Simulation summary

Formula & Space group & System & Method & Remark & Result \\
\hline
[Ru(HO$_2$)$_2$(H$_2$O)$_4$]2+ (solvent: water) & - & octahedral, singlet, ligand bound by 2 O, protonated at O ×2; ligand, in any protonation state: peroxide & ωB97M-V/SMD//B3LYP-D4 with no outer waters & - & HOMO energy -10.334 eV; LUMO energy (may be a diffuse state) -2.335 eV; continuum solvation energy -962.2 kJ/mol; dipole moment (about the center of mass) 10.99 D \\
amorphous Al$_2$O$_3$ with 7.2 OH/nm² & - & MoF6 adsorbed on a full inhibitor layer of ethanol (bound by EtOH + OH* → C2H5O* + H2O; 5.4 per nm²), at a gas pressure of 10 Pa, in a 1.11 nm² simulation cell & transition-state theory on r2SCAN+rVV10 & not checked against measurements; one patch of a glass that a learned potential made; the adsorbed precursor has a lower state, perhaps behind a barrier; the slab has a lower form; with estimated vibrations & log10 of the equilibrium fractional coverage by the intact molecule, ignoring reactions (400 °C) -9.2 \\
bare Si(100), with buckled dimers (p(2×2)) versus methylated amorphous SiO2 (a model of SiOCH), with 2.8 Si-CH3 and 1.4 OH per nm² & - & initial uptake of BCl3 with no inhibitor, partial pressure of the precursor: 10 Pa & transition-state theory on optB88-vdW//r2SCAN+rVV10 (no better than guessing on published processes) & r2SCAN+rVV10 missed its lab check on sticking probabilities; first steps on ideal surfaces, not a film's selectivity; one patch of a glass that a learned potential made; the limits are for a further step that takes 1 s or no time; the slab may have a lower form; this approach missed its lab check on selectivity; uptake on bare Si may be too high & lower limit of log10 of the uptake rate on bare Si over that on SiOCH (500 °C) 2.5; lower limit of log10 of the uptake rate on bare Si over that on SiOCH (600 °C) 0.8; upper limit of log10 of the uptake rate on bare Si over that on SiOCH (500 °C) 4.2; upper limit of log10 of the uptake rate on bare Si over that on SiOCH (600 °C) 4.1 \\
aqueous-phase Si-N cleavage by HF + H$_3$PO$_4$ in SiF$_3$-N(SiH$_3$)$_2$ (SiN cluster model) & - & extra explicit H2O: 3, etchant: 1 mol/L, preassociated, mechanism: associative & ωB97M-V/SMD//B3LYP-D4 & this method missed its lab check & electronic energy of the reactant complex relative to the separated reactants -33.2 kJ/mol; electronic energy of the first transition state relative to the separated reactants (Si-F forms and H transfer) -27.3 kJ/mol; electronic energy of the first intermediate relative to the separated reactants (adduct) -66.4 kJ/mol; electronic energy of the second transition state relative to the separated reactants (2 H transfers) -30.5 kJ/mol; electronic energy of the second intermediate relative to the separated reactants (adduct) -62.7 kJ/mol; electronic energy of the third transition state relative to the separated reactants (Si-O forms) -55.5 kJ/mol \\
sinoite (N$_2$OSi$_2$) & - & Ru substituting for Si & G0W0@r2SCAN + r2SCAN relaxation energies & less sure for a partly filled d or f shell; the host's gap may be too narrow; not converged with the cell's size; not checked against measurements & transition level above valence band (+1/0) 2.31 eV; transition level above valence band (0/-1) 4.13 eV \\
polar Pca2₁ ZrO$_2$ containing Sc on 6.25% of cation sites together with compensating O-site vacancies on 1.56% of O sites & - & stress-free, single Zr$_{30}$Sc$_2$O$_{63}$ special quasirandom structure, collective polarization reversal through the Pbcm intermediate with oxygen crossing the cation planes & r2SCAN+rVV10 & - & mean travel of the anions relative to the cations 0.710 Å; effective charge of an anion over its travel -2.01 e \\
parallel bilayer of boron phosphide on WS2 in AbA Ca stacking & - & stacking notation starts at the bottom, capitals mark anions, common in-plane lattice imposed on the layers & rev-vdW-DF2 & not checked against measurements & electrostatic potential step (vacuum above minus below) 167.1 mV; interlayer breathing mode of rigid layers 51.5 cm-1 \\
bare copper(111) & - & reaction [CH3O3S]* + Ru(tmm)(CO)3 → [CH3O3S]Ru(tmm)(CO)2* + CO (Ru(tmm)(CO)3 = tricarbonyl(trimethylenemethane)ruthenium) at a full inhibitor layer of methanesulfonic acid (bound by MeSO3H → CH3SO3* + ½ H2; 5.4 per nm²), at a gas pressure of 10 Pa, in a 1.48 nm² simulation cell & transition-state theory on r2SCAN+rVV10 & not checked against measurements; an unconfirmed saddle; the reference layer relaxed to a lower form; with estimated vibrations & Arrhenius activation energy of the reaction from the adsorbed state (250 °C) 1.87 eV; log10 of the prefactor of the reaction from the adsorbed state in s⁻¹ (250 °C) 13.0; log10 of the rate constant of the reaction from the adsorbed state in s⁻¹ (250 °C) -5.0; log10 of the reverse rate constant in s⁻¹ (250 °C) 7.5; log10 of the reaction probability per collision (250 °C) -18.8 \\
the gas-phase reaction B(NMe2)2(OH) → B(NMe2)(OH) + NMe2 & - & - & ωB97M-V//PBE0-D3(BJ) & not checked against measurements & bond dissociation enthalpy at 298 K 463.3 kJ/mol; Gibbs energy of reaction at 298 K and 1 bar 405 kJ/mol; Gibbs energy of reaction at 500 K and 1 bar 365 kJ/mol; Gibbs energy of reaction at 700 K and 1 bar 326 kJ/mol \\
Ir(111)-(2×2) with 0.25 ML of O in fcc sites & - & Hf atom (bonded to 4 N, and to O and Ir of the surface) of intact adsorbed Hf(NMe2)4, θ = 0.98 nm⁻² & r2SCAN ΔSCF on r2SCAN+rVV10 geometries & its lab check passed, but had no case like this; its calibration, in a metal, may not carry over; less sure for a transition metal in a compound & core-level Hf 4f7/2 binding energy (from the Fermi level, calibrated to one measured line) 15.22 eV \\
Au$_5$Ca & #216 & r²SCAN geometry & DFT-PBEsol & - & ballistic conductance per area (across the (001) plane) 0.374 ×10¹⁵ S/m²; ballistic conductance per area (across the (110) plane) 0.378 ×10¹⁵ S/m²; ballistic conductance per area (across the (111) plane) 0.381 ×10¹⁵ S/m² \\
a-InGaZnO (In:Ga:Zn = 3:1:1) & - & O atom (bonded to 3 In; 3.43 Å from the defect) at an O vacancy (charge 0; the missing O was bonded to 3 In and 1 Ga; nearest metals In at 1.7 Å, Ga at 1.7 Å, In at 2.6 Å, In at 2.8 Å and In at 3.5 Å) & LAK on r2SCAN geometries & such values missed their lab check; a learned potential made the glass & quadrupole coupling C_Q of ¹⁷O 5.31 MHz \\
the reaction cyclo[CH(SiH3)CHCHCHCH]* → (Cp)* + SiH3* on Si-terminated MnP-type RhSi(011) (axes b < a < c) & - & - & RPBE//rev-vdW-DF2 & not checked against measurements; a pose with a barely broken bond is lower & reaction energy (each species adsorbed separately) -0.63 eV \\
amorphous InGaZnO$_4$ & - & In atom (bonded to 6 O; 3.57 Å from the defect) at an O vacancy holding one H (charge -1; as H on metal; the missing O was bonded to 1 In and 3 Ga; nearest metals Ga at 2.0 Å, Ga at 2.2 Å, Ga at 2.5 Å, In at 2.5 Å and In at 2.9 Å) & HSE06 on r2SCAN geometries & such values missed their lab check, which had only other elements; a learned potential made the glass; metals trap two of the electrons, and in HSE06 such forms are almost never as stable as charge +1 & quadrupole coupling C_Q of ¹¹⁵In 220 MHz \\
monoclinic HfO$_2$ & #14 & native Hf interstitial, charge -1, spin 1/2, about C1 symmetry, nucleus: Hf with 7 O at 2.03 to 2.27 Å, 5.09 Å from the atom with the most spin & r2SCAN on HSE06 geometries & hardly checked against measurements for such a metal; the orbital term is left out, and may be large; the isotropic part lacks core polarization & isotropic ¹⁷⁷Hf hyperfine coupling a 9.64 MHz; axial ¹⁷⁷Hf hyperfine coupling b (A∥ = a + 2b) -0.32 MHz \\
dissociation of AlH$_2$(NH$_3$) into AlH(NH$_3$) and H in the gas phase & - & - & CCSD(T)//ωB97X-D3(BJ) & not checked against measurements & bond dissociation energy at 0 K 2.50 eV \\
the gas-phase reaction BCl2(NMe2) → BHCl2 + MeN=CH2 & - & - & transition-state theory on r2SCAN-D4//PBE0-D3(BJ) & not checked against measurements & log10 of the high-pressure rate constant in s⁻¹ (200 °C) -15.9; log10 of the high-pressure rate constant in s⁻¹ (300 °C) -10.7; log10 of the high-pressure rate constant in s⁻¹ (400 °C) -7.1 \\
one Au atom on suspended single-layer 1H-WSe$_2$ with two vertically aligned Se vacancies, one per face & - & - & HSE06+rVV10 on r2SCAN+rVV10 geometries & not checked against measurements & barrier to pass through the sheet from where it lands 2.37 eV \\
extra In atom in H-free amorphous silicon oxycarbide with 9% C & - & charge q = +1, average of all cells & r2SCAN+rVV10 on r2SCAN geometries & not checked against measurements; the glass is a bond-switching model; a lower path may be missing & barrier to migrate 10 Å from its lowest site 1.42 eV \\
bare cubic TaN(100), distorted & - & surface Ta atom (bonded to 5 N, and to O and N of the adsorbate; 0.2 Å below the adsorbate-free surface's top heavy atom) beside intact adsorbed N2O, coverage 0.65 per nm² & r2SCAN ΔSCF on r2SCAN+rVV10 geometries & its lab check passed, but had no case like this; the thin slab distorts; the surface is metastable, as it has a lower form; the slab is probably too thin, so it may be 0.4 eV off; its calibration, in a metal, may not carry over; at best metastable, as a reacted form is lower & core-level Ta 4f7/2 binding energy (from the Fermi level, calibrated to one measured line) 24.69 eV \\
gaseous ZrCl2(OH)2 & - & name: dichlorodihydroxozirconium & ωB97X-D3(BJ) & - & Zr-Cl distance (center to ligand) 2.355 Å; Zr-O distance (center to ligand) 1.898 Å; Cl-Zr-Cl angle 110 degrees; Cl-Zr-O angle 109 degrees; O-Zr-O angle 111 degrees \\
single As_Si defect 4.6 Å beneath the Si-terminated NiSi$_2$(111) surface & - & - & r2SCAN+rVV10 on rescaled rev-vdW-DF2 geometries & the same calculation in rev-vdW-DF2 missed its lab check on pure metals & substitution energy (As taken from gaseous AsH3 minus 3/2 H2, Si returned to solid Si) 0.44 eV \\
bare platinum(111) & - & reaction HfCl4 → HfCl3* + Cl* at a full inhibitor layer of trimethoxy(propyl)silane (bound by Si(nPr)(OMe)3 → SiC6H15O3* + ½ H2; 1.8 per nm²), at a gas pressure of 10 Pa, in a 1.67 nm² simulation cell & transition-state theory on r2SCAN+rVV10 & not checked against measurements; from a constrained structure, not a true saddle; the top may be a constrained point on the way into the layer; with estimated vibrations & Arrhenius activation energy of the reaction from the adsorbed state (250 °C) 0.50 eV; log10 of the prefactor of the reaction from the adsorbed state in s⁻¹ (250 °C) 13.5; log10 of the rate constant of the reaction from the adsorbed state in s⁻¹ (250 °C) 8.6; log10 of the reverse rate constant in s⁻¹ (250 °C) 9.2; log10 of the forward rate per site in s⁻¹, ignoring the reverse reaction (250 °C) 4.1 \\
the reaction CNH* → CN* + H* on Si-terminated IrSi(011) (axes b < a < c) & - & - & RPBE//rev-vdW-DF2 & - & activation barrier from the adsorbed reactant 1.33 eV \\
O-precovered Ru(0001) (0.25 ML, hcp sites, 2×2) & - & N atom (bonded to 2 C and Si) of intact adsorbed trimethyl(pyrrolidino)silane, θ = 0.99 nm⁻² & RPBE ΔSCF on r2SCAN+rVV10 geometries & not checked against measurements & core-level N 1s binding-energy shift (relative to N bonded to 2 C and Si in gaseous SiMe3(NC4H8), after adding the adsorbate-free surface's work function) -0.19 eV \\
the gas-phase dissociation SiF(NH2) → SiF + NH2 & - & - & CCSD(T)//ωB97X-D3(BJ) & not checked against measurements & bond dissociation energy at 0 K 4.63 eV \\
Al$_7$InN$_8$ & #8 & As substituting for Al, alloy with ordered site occupancy, 2a crystallographic site with 4 adjacent nitrogen atoms, 1.91 Å away on average & G0W0@r2SCAN + r2SCAN relaxation energies & the host's gap may be too narrow; not converged with the cell's size; not checked against measurements & transition level above valence band (+2/0) 3.01 eV \\
B3 AlP & - & Ge substituting for Al, 1×10²⁰ cm⁻³ of defects in the +1 charge state, neglecting phonon-carrier scattering & r2SCAN + T-matrix and Boltzmann transport & this method missed its lab check on dopants that give free carriers; the defect's scattering is probably a little low & mean phonon-defect scattering rate from the force-constant change alone (1 THz) 0.0082 ns⁻¹; mean phonon-defect scattering rate from the force-constant change alone (1.5 THz) 0.049 ns⁻¹; mean phonon-defect scattering rate from the force-constant change alone (2 THz) 0.18 ns⁻¹; mean phonon-defect scattering rate from the force-constant change alone (3 THz) 1.7 ns⁻¹; mean phonon-defect scattering rate from the force-constant change alone (4 THz) 9.4 ns⁻¹; mean phonon-defect scattering rate from the force-constant change alone (6 THz) 13 ns⁻¹ \\
one Ta atom on free-standing monolayer 1H-WSe2 with a vacancy of one W and three of its Se neighbours (cut from the upper face) & - & - & rev-vdW-DF2 on r2SCAN+rVV10 geometries & not checked against measurements; leaving the opening costs more & barrier to pass through the sheet from where it lands (from above) 0.01 eV; barrier to pass through the sheet from where it lands (from below) 0.65 eV \\
gas-phase reaction HfH4 + H2S → HfH3(SH) + H2 & - & - & ωB97M-V//PBE0-D3(BJ) & not checked against measurements & reaction enthalpy at 298 K -138.4 kJ/mol; Gibbs energy of reaction at 298 K and 1 bar -138 kJ/mol; Gibbs energy of reaction at 500 K and 1 bar -139 kJ/mol; Gibbs energy of reaction at 700 K and 1 bar -141 kJ/mol \\
gas-phase dissociative ionization e⁻ + Rh(Me-amd) → Rh⁺ + Me-amd + 2 e⁻ & - & Me-amd: N,N'-dimethylacetamidinato & r2SCAN-D4//ωB97X-D3(BJ) & not checked against measurements; a ground state's spin is unsure; an atom's spin-orbit lowering may be too small & thermochemical threshold energy at 0 K 10.52 eV \\
reaction Ni(tmeda)Cl2* + Si* → Ni(tmeda)Cl* + SiCl* on Ni-terminated δ-Ni2Si(100) (axes b < a < c) & - & tmeda: tetramethylethylenediamine & r2SCAN+rVV10//rev-vdW-DF2 & this method puts whole depositions too far uphill; the surface itself rearranges & reaction energy (each species adsorbed separately) -1.18 eV \\